First-principles data

the reaction AlI3* → AlI2* + I* on Al-terminated Al3Ti(110) precovered with 3.6 N(CH3)2 per nm², 1.4 nm² cell by rev-vdW-DF2 (remark: this method missed its lab check on clean surfaces' barriers; the layer rearranges into a higher form than its reference, and a lower one may exist; the barrier may be too high, as the path starts above the reactants' lowest state; the saddle has no imaginary mode on a rigid slab) => activation barrier from the adsorbed reactant 1.07 eV
cubic Y$_2$O$_3$ in Ia$\bar{3}$, O–O defect pair (O$_{\mathrm{i}}$–O$_{\mathrm{i}}$), charge +1, spin 1/2, about C1 symmetry, nucleus: O with 4 Y at 2.21 to 2.33 Å, 2.88 Å from the atom with the most spin by r²SCAN on HSE06 geometries => quadrupole coupling eQVzz/h of ¹⁷O -1.05 MHz, net spin on the atom (in its Voronoi cell) 0.028 electrons
theta-Al$_2$O$_3$, Mg–Mg defect pair (MgAl–MgAl), ground-state configuration in each charge state by HSE (remark: the supercell may bias an open shell's anisotropy; a charge isn't stable at this strain; not checked against measurements) => change in formation energy at +2% biaxial strain in the (001) plane (charge 0) -532 meV
a-HfO$_2$ with OH coverage of 6.7 nm⁻², C atom (in a molecule with no bond to the surface; bonded to 3 H and C; one of 2 alike) of intact adsorbed 3-hexyne, θ = 0.84 nm⁻² by PBEsol ΔSCF on r²SCAN+rVV10 geometries (remark: not checked against measurements; one small patch, and a learned potential made the glass) => core-level C 1s binding-energy shift (relative to C bonded to 3 H and C in gaseous hexyne) -1.20 eV